| Formula | Case | Functional | Remark | Mole fraction (at the temperature where the vapor pressure is 1 Torr) |
|---|---|---|---|---|
| gaseous Zr2Cl8 in the saturated vapor over solid ZrCl4 | chain structure, space group P2/c, 2 formula units per primitive cell | r²SCAN-D4//rev-vdW-DF2 | the same calculation in rev-vdW-DF2 missed its lab check on differences between like compounds; melting and decomposition are ignored | 8.1e-05 |
| gaseous InC4H13N2 in the saturated vapor over solid In2(C2H7N2)2(Me)4 (C2H7N2 has SMILES CN(C)[NH-]) | 1-formula-unit primitive cell of a hypothetical P-1 molecular crystal, packed as in the analogous Ga compound | PBE0-D4//rev-vdW-DF2 | the same calculation in rev-vdW-DF2 missed its lab check on differences between like compounds; melting and decomposition are ignored; this method overstates metal-organics' vapor pressures, on average over tenfold; the real compound may be bridged, and far less volatile | 6.6e-10 |
| gaseous Nb4Cl16F4 in the saturated vapor over solid Nb4Cl16F4 | molecular crystal, sp. gr. P-1, Z(primitive) = 1 | rev-vdW-DF2 | this method missed its lab check on differences between like compounds; melting and decomposition are ignored; this functional's sublimation energies depend on the pseudopotentials | 2e-08 |
| gaseous CdC10H20N2S4 in the saturated vapor over solid Cd2(S2CNEt2)4 | molecular solid crystallizing in P21/c, primitive cell containing 2 formula units | r²SCAN-D4//rev-vdW-DF2 | the same calculation in rev-vdW-DF2 missed its lab check on differences between like compounds; melting and decomposition are ignored; this method overstates metal-organics' vapor pressures, on average over tenfold | 1 |
| gaseous TiC10H27N3Si in the saturated vapor over solid Ti2(C6H15NSi)2(NMe2)4 (C6H15NSi has SMILES CC(C)(C)[Si](C)(C)[N-2]) | molecular solid crystallizing in P21/c, primitive cell containing 2 formula units | rev-vdW-DF2 | this method missed its lab check on differences between like compounds; melting and decomposition are ignored; this method overstates metal-organics' vapor pressures, on average over tenfold; this functional's sublimation energies depend on the pseudopotentials | 2.8e-17 |
| gaseous GaC4Cl2H10NO in the saturated vapor over solid Ga2(dmae)2Cl4 | molecular solid crystallizing in P21/c, primitive cell containing 2 formula units | rev-vdW-DF2 | this method missed its lab check on differences between like compounds; melting and decomposition are ignored; this method overstates metal-organics' vapor pressures, on average over tenfold; this functional's sublimation energies depend on the pseudopotentials | 0.82 |
| gaseous InC4H12NO in the saturated vapor over solid In2(C2H6NO)2(Me)4 (C2H6NO has SMILES CN(C)[O-]) | molecular solid in P21/c, primitive cell of 2 formula units, assumed to pack like the corresponding gallium compound | r²SCAN-D4//rev-vdW-DF2 | the same calculation in rev-vdW-DF2 missed its lab check on differences between like compounds; melting and decomposition are ignored; this method overstates metal-organics' vapor pressures, on average over tenfold; the real compound may be bridged, and far less volatile | 8e-06 |
| gaseous InBr3 in the saturated vapor over solid InBr3 | layered, space group C2/m, Z = 2 per primitive cell | rev-vdW-DF2 | this method missed its lab check on differences between like compounds; melting and decomposition are ignored; the volume may be wrong, to judge by measurements; this functional's sublimation energies depend on the pseudopotentials | 0.71 |
| gaseous Be2Cl4 in the saturated vapor over solid BeCl2 | chain structure, space group Ibam, 2 formula units per primitive cell | PBE0-D4//rev-vdW-DF2 | the same calculation in rev-vdW-DF2 missed its lab check on differences between like compounds; melting and decomposition are ignored | 0.39 |
| gaseous AlC9F6H16NO2 in the saturated vapor over solid Al2(C7H10F6NO2)2(Me)4 (C7H10F6NO2 has SMILES COCCNCC([O-])(C(F)(F)F)C(F)(F)F) | molecular crystal, space group P21/c, 2 formula units per primitive cell, hypothetical packing copied from the In analogue | r²SCAN-D4//rev-vdW-DF2 | the same calculation in rev-vdW-DF2 missed its lab check on differences between like compounds; melting and decomposition are ignored; this method overstates metal-organics' vapor pressures, on average over tenfold | 1 |
| gaseous RuC4O4 in the saturated vapor over solid Ru3(CO)12 | molecular crystal, space group P21/c, 4 formula units per primitive cell | r²SCAN-D4//rev-vdW-DF2 | the same calculation in rev-vdW-DF2 missed its lab check on differences between like compounds; melting and decomposition are ignored; this method overstates metal-organics' vapor pressures, on average over tenfold | 8.8e-11 |
| gaseous AlCl3 in the saturated vapor over solid AlCl3 | layered structure, space group C2/m, 2 formula units per primitive cell | r²SCAN+rVV10//rev-vdW-DF2 | the same calculation in rev-vdW-DF2 missed its lab check on differences between like compounds; melting and decomposition are ignored | 0.00095 |
| gaseous W4Cl16S4 in the saturated vapor over solid W4Cl16S4 | molecular crystal, space group P21/c, 2 formula units per primitive cell | r²SCAN-D4//rev-vdW-DF2 | the same calculation in rev-vdW-DF2 missed its lab check on differences between like compounds; melting and decomposition are ignored | 2.2e-19 |
| gaseous Zn4(dmae)4(Me)4 in the saturated vapor over solid Zn4(dmae)4(Me)4 | molecular crystal, space group P42/n, 2 formula units per primitive cell | PBE0-D4//rev-vdW-DF2 | the same calculation in rev-vdW-DF2 missed its lab check on differences between like compounds; melting and decomposition are ignored; this method overstates metal-organics' vapor pressures, on average over tenfold | 0.97 |
| gaseous Ga2(C2H4S2)2(Me)2 in the saturated vapor over solid Ga2(C2H4S2)2(Me)2 (C2H4S2 has SMILES [S-]CC[S-]) | molecular crystal, space group P-1, 1 formula unit per primitive cell | r²SCAN+rVV10//rev-vdW-DF2 | the same calculation in rev-vdW-DF2 missed its lab check on differences between like compounds; melting and decomposition are ignored; a free molecule has an imaginary mode | 0.90 |
| gaseous Zn4(OCH2tBu)4(Et)4 in the saturated vapor over solid Zn4(OCH2tBu)4(Et)4 | molecular solid crystallizing in P42/n, primitive cell containing 2 formula units | r²SCAN-D4//rev-vdW-DF2 | the same calculation in rev-vdW-DF2 missed its lab check on differences between like compounds; melting and decomposition are ignored; this method overstates metal-organics' vapor pressures, on average over tenfold; a very soft mode may overstate the entropy and pressure | 0.99 |
| gaseous In2(C7H17N2O)2(Me)4 in the saturated vapor over solid In2(C7H17N2O)2(Me)4 (C7H17N2O has SMILES CN(C)CC([O-])CN(C)C) | molecular crystal, space group P-1, 1 formula unit per primitive cell, an ordered model of a disordered crystal | r²SCAN-D4//rev-vdW-DF2 | the same calculation in rev-vdW-DF2 missed its lab check on differences between like compounds; melting and decomposition are ignored; this method overstates metal-organics' vapor pressures, on average over tenfold; a very soft mode may overstate the entropy and pressure | 1 |
| gaseous Re2(CO)10 in the saturated vapor over solid Re2(CO)10 | molecular solid crystallizing in C2/c, primitive cell containing 2 formula units | PBE0-D4//rev-vdW-DF2 | the same calculation in rev-vdW-DF2 missed its lab check on differences between like compounds; melting and decomposition are ignored; this method overstates metal-organics' vapor pressures, on average over tenfold | 1 |
| gaseous GaC8ClH19N in the saturated vapor over solid Ga2(NEt2)2(tBu)2Cl2 | molecular crystal, sp. gr. P-1, Z(primitive) = 1 | r²SCAN-D4//rev-vdW-DF2 | the same calculation in rev-vdW-DF2 missed its lab check on differences between like compounds; melting and decomposition are ignored; this method overstates metal-organics' vapor pressures, on average over tenfold; a very soft mode may overstate the entropy and pressure | 8.7e-05 |
| gaseous HfI4 in the saturated vapor over solid HfI4 | crystallizing as chains in C2/c, with Z = 4 for the primitive cell | PBE0-D4//rev-vdW-DF2 | the same calculation in rev-vdW-DF2 missed its lab check on differences between like compounds; melting and decomposition are ignored; the crystal's vibrations may need more k-points | 1 |
| gaseous WOCl4 in the saturated vapor over solid WOCl4 | chain structure, space group I4, 1 formula unit per primitive cell | PBE0-D4//rev-vdW-DF2 | the same calculation in rev-vdW-DF2 missed its lab check on differences between like compounds; melting and decomposition are ignored | 1 |
| gaseous Ta2Cl10 in the saturated vapor over solid Ta2Cl10 | molecular solid crystallizing in C2/m, primitive cell containing 3 formula units | PBE0-D4//rev-vdW-DF2 | the same calculation in rev-vdW-DF2 missed its lab check on differences between like compounds; melting and decomposition are ignored | 0.00016 |
| gaseous TaI5 in the saturated vapor over solid Ta2I10 | 1-formula-unit primitive cell of a hypothetical P-1 molecular crystal, packed as in the analogous Nb compound | r²SCAN+rVV10//rev-vdW-DF2 | the same calculation in rev-vdW-DF2 missed its lab check on differences between like compounds; melting and decomposition are ignored; the crystal's vibrations may need more k-points | 1 |
| gaseous NbCl5 in the saturated vapor over solid Nb2Cl10 | molecular crystal, space group P21/c, 2 formula units per primitive cell | PBE0-D4//rev-vdW-DF2 | the same calculation in rev-vdW-DF2 missed its lab check on differences between like compounds; melting and decomposition are ignored | 1 |
| gaseous ZrC10H27N3Si in the saturated vapor over solid Zr2(C6H15NSi)2(NMe2)4 (C6H15NSi has SMILES CC(C)(C)[Si](C)(C)[N-2]) | molecular solid crystallizing in P21/c, primitive cell containing 2 formula units | r²SCAN+rVV10//rev-vdW-DF2 | the same calculation in rev-vdW-DF2 missed its lab check on differences between like compounds; melting and decomposition are ignored; a very soft mode may overstate the entropy and pressure | 1.2e-21 |
| gaseous CdCl2 in the saturated vapor over solid CdCl2 | layered structure, space group R-3m, 1 formula unit per primitive cell | rev-vdW-DF2 | this method missed its lab check on differences between like compounds; melting and decomposition are ignored; this functional's sublimation energies depend on the pseudopotentials | 1 |
| gaseous CdI2 in the saturated vapor over solid CdI2 | layered structure, space group P-3m1, 1 formula unit per primitive cell | PBE0-D4//rev-vdW-DF2 | the same calculation in rev-vdW-DF2 missed its lab check on differences between like compounds; melting and decomposition are ignored | 1 |
| gaseous Hf2Cl8 in the saturated vapor over solid HfCl4 | crystallizing as chains in P2/c, with Z = 2 for the primitive cell | rev-vdW-DF2 | this method missed its lab check on differences between like compounds; melting and decomposition are ignored; this functional's sublimation energies depend on the pseudopotentials | 2.5e-06 |
| gaseous AlC6Cl2H11O in the saturated vapor over solid Al2(C6H11O)2Cl4 (C6H11O has SMILES [O-]C1CCCCC1) | molecular crystal, sp. gr. P-1, Z(primitive) = 1 | rev-vdW-DF2 | this method missed its lab check on differences between like compounds; melting and decomposition are ignored; this method overstates metal-organics' vapor pressures, on average over tenfold; this functional's sublimation energies depend on the pseudopotentials | 5.2e-10 |
| gaseous Al2(C2H7N2)2(Me)4 in the saturated vapor over solid Al2(C2H7N2)2(Me)4 (C2H7N2 has SMILES CN(C)[NH-]) | 1-formula-unit primitive cell of a hypothetical P-1 molecular crystal, packed as in the analogous Ga compound | r²SCAN+rVV10//rev-vdW-DF2 | the same calculation in rev-vdW-DF2 missed its lab check on differences between like compounds; melting and decomposition are ignored; a very soft mode may overstate the entropy and pressure | 1 |
| gaseous Al2Br6 in the saturated vapor over solid Al2Br6 | molecular crystal, space group P21/c, 2 formula units per primitive cell | PBE0-D4//rev-vdW-DF2 | the same calculation in rev-vdW-DF2 missed its lab check on differences between like compounds; melting and decomposition are ignored; a very soft mode may overstate the entropy and pressure | 1 |
| gaseous Mo2Cl10 in the saturated vapor over solid Mo2Cl10 | molecular crystal, space group Pnma, Z = 4 | r²SCAN-D4//rev-vdW-DF2 | the same calculation in rev-vdW-DF2 missed its lab check on differences between like compounds; melting and decomposition are ignored; the crystal's vibrations may need more k-points; the crystal's electronic state is unsure | 0.00012 |